Simulation summary

anatase TiO2 in I41/amd, No. 141, cobalt substituting for titanium (Co(Ti)), charge -2, spin 3/2, about C2 symmetry, nucleus: Ti with 6 O at 1.83 to 2.00 Å, 3.76 Å from the atom with the most spin, mean of 2 alike; HSE06 (remark: hardly checked against measurements for such a metal); isotropic ⁴⁷Ti hyperfine coupling a: -0.26 MHz; axial ⁴⁷Ti hyperfine coupling b (A∥ = a + 2b): -0.15 MHz
monoclinic HfO2 in P21/c, F on O's site next to Ti on Hf's site, charge -1, spin 1, on the O site with 3 Hf at a mean 2.08 Å, about C1 symmetry, nucleus: Ti with 6 O at 2.13 to 2.34 Å and 1 F at 2.22 Å, part of the defect and with the most spin; DD-PBE0 on HSE06 geometries (remark: transition-metal guests' couplings missed their lab check; much of the isotropic part may be the PAW potential's error; the orbital term is left out, and may be large); isotropic ⁴⁷Ti hyperfine coupling a: 41.3 MHz
m-ZrO2, nitrogen substituting for oxygen next to titanium substituting for zirconium (N(O)–Ti(Zr)), charge 0, spin 1/2, on the O site with 3 Zr at a mean 2.09 Å, about C1 symmetry, nucleus: Ti with 6 O at 1.86 to 2.35 Å and 1 N at 1.96 Å, part of the defect, 1.96 Å from the atom with the most spin; r2SCAN on HSE06 geometries (remark: transition-metal guests' couplings missed their lab check; this charge is never the stable one; much of the isotropic part may be the PAW potential's error; the orbital term is left out, and may be large; in a test radical the isotropic part was over 25% off the all-electron value); isotropic ⁴⁷Ti hyperfine coupling a: 7.19 MHz
w-AlN, titanium substituting for aluminum next to zinc substituting for aluminum (Ti(Al)–Zn(Al)), charge -1, spin 1/2, about Cs symmetry, nucleus: Ti with 4 N at 1.90 to 2.10 Å, part of the defect and with the most spin; PBEsol on HSE06 geometries (remark: transition-metal guests' couplings missed their lab check; much of the isotropic part may be the PAW potential's error; the orbital term is left out, and may be large); isotropic ⁴⁷Ti hyperfine coupling a: 28.6 MHz
MgO in Fm-3m, No. 225, boron substituting for magnesium next to titanium substituting for magnesium (B(Mg)–Ti(Mg)), charge 0, spin 3/2, about C1 symmetry, nucleus: Ti with 6 O at 2.08 to 2.26 Å, part of the defect and with the most spin; PBEsol on HSE06 geometries (remark: transition-metal guests' couplings missed their lab check; a state with opposed spins is lower; the ground state is unsure; much of the isotropic part may be the PAW potential's error; the orbital term is left out, and may be large); isotropic ⁴⁷Ti hyperfine coupling a: 19.0 MHz